First-principles data

Task: estimate the HISS result for a 2D slab of orthorhombic I1 Sc1 Te1 (Pmmn) (thickness of 2 layers).
Answer: calculated electronic band gap 1.9 eV

Task: estimate the HSE06+D3 result for Bi2In2Sb2Se9 (C2/m).
Answer: calculated electronic band gap 0.8 eV

Q: What does DFT-HSE06 give for the (100) surface plane of tetragonal Al1 Cu2 In1 Te4 (I4̄2m) (d_slab = 12.2 Å)?
A: The calculated electronic band gap is 1.4 eV.

Q: What does HISS give for the (100) surface plane of tetragonal Al2 Fe1 Mn1 (I4̄m2) (d_slab = 7.2 Å)?
A: The calculated electronic band gap is 0.0 eV.